| compound | space group | functional | calculated band gap [eV] |
|---|---|---|---|
| rhombohedral CaLaAlGeO6 | R3, no. 146 | hybrid DFT (HSE06) | 5.7 |
| triclinic osmium zinc aluminum silicide (Os4ZnAl6Si) | P1, no. 1 | DD-r2SCANH with spin-orbit coupling | 0.9 |
| triclinic TlBi15O8F32 | P1, no. 1 | hybrid DFT (HSE06) | 4.2 |
| LiGdHg7Cd7Te8Se8 | P1 | hybrid DFT (HSE06) | 0.8 |
| rhombohedral TiGe23N32 | R-3m, no. 166 | r2SCANh | 2.9 |
| BeAl2SiN4 | Pc | hybrid DFT (HSE06) | 6.4 |
| tetragonal LiCu4Mg9BeAl5Te20 | I-4, no. 82 | hybrid DFT (HSE06) | 2.6 |
| tetragonal lithium yttrium bromide (LiY2Br3) | I4/mmm, no. 139 | DFT (r2SCAN) | 0.4 |